Simulation summary

With r²SCAN+SOC, we obtain for a La_Ga⁰ center (9-fold site) in LaPt6Ga4 (P-6m2) (33-atom host supercell, chemical potentials taken from the elemental phases) (remark: doubtful: it includes the strain energy of another functional's geometry) a formation energy of 1.35 eV. Calculations on an In_Pb center in beta-LiPb (Pm-3m) (sublattice concentration 1/16) with LAK yield a DOS near EF (about ±0.4 eV) of 0.325 states/eV per atom. Calculations on BaRhIrSn2 (P4/nmm) with r²SCAN-L (remark: doubtful: it includes the strain energy of another functional's geometry) yield a formation energy per atom of -0.57 eV per atom. With HSE, we obtain for the (101) surface of rutile SnO2 (P42/mnm) (5.3 Å film) a surface energy σ of 1.51 J/m². With DD-RSH-CAM, we obtain for a V_S⁰ center in Ag2CdGeS4 (I-42m) (32-atom simulation cell) a computed widest gap in the density of states around EF of 2.251 eV and a computed HOMO-LUMO energy gap ΔEHL of 2.251 eV. Experiment gives undoped Ag2CdGeS4 (orthorhombic) a band gap of 2.32 eV. Calculations on F substituting for O in layered LiCrO2 (R-3m) (1 in 14) with GGA-PBEsol (remark: not the ground state; doubtful: the moment doesn't fit the electron count, so bands are partly filled on this k-mesh) yield a net spin magnetic moment per cell of 21.56 μ_B and a highest spin magnetic moment among all atomic sites of 2.506 μ_B. Calculations on Au substituting for Mn in Sc2MnS4 (C2/m) (1 in 4) with r²SCAN+rVV10 (remark: doubtful: it includes the strain energy of another functional's geometry) yield an energy of substitution of 3.28 eV. Calculations on the (100) surface plane of SrMnGe (P4/nmm) (6.0-Å-thick slab) with HSE12 (remark: doubtful) yield a WF of 2.72 eV. Calculations on the (101) surface plane of MgIn2Po4 (I-42m) (5.7-Å-thick slab) with HSE yield an average distance from each atom to its closest neighbor of 2.874 angstrom, an extent of the slab's atomic coordinates along the surface normal of 4.212 angstrom and a closest atom–atom distance of 2.848 angstrom. With r²SCAN, we obtain for the (100) surface of BaCu2Sb2 (P4/nmm) (6.9 Å film) a surface energy σ of 0.62 J/m². With HSE06+D3(BJ), we obtain for a 2D slab of Hf2Zr2S5Te3 (Pm) (1-layer slab) (remark: doubtful: the gap is so narrow that the bands may be crossed or inverted) a computed Eg (direct) of 0.073 eV. Calculations on the (110) surface of Mg3Zn3Ga2 (Cmcm) (7.7 Å film) with N12 yield a DOS near EF (about ±0.2 eV) of 0.382 states/eV per atom. Calculations on the (010) surface plane of MgZnS2 (Pnma) (9.1-Å-thick slab) with r²SCAN+D3(BJ)-ATM yield an ionization potential (IP) of 6.11 eV. Calculations on a Nb_Co center in Co2AlSi2 (P-3m1) (sublattice concentration 1/12) with r²SCAN yield a DOS near EF (about ±0.4 eV) of 0.291 states/eV per atom. With PBEsol+SOC, we obtain for a Ti_Mo center in scheelite-type SrMoO4 (I41/a) (sublattice concentration 1/4) a net spin magnetic moment per cell of 2 μ_B, a highest spin magnetic moment among all atomic sites of 0.522 μ_B and a highest atom-resolved orbital moment mL in absolute value of 0.005 μ_B. Calculations on a V_As⁰ center (site 2 of 5) in Al6As5Sb (Pm) (24-atom simulation cell) with AM05 (remark: doubtful) yield a net spin magnetic moment per cell of 0.047 μ_B and a highest spin magnetic moment among all atomic sites of 0.003 μ_B.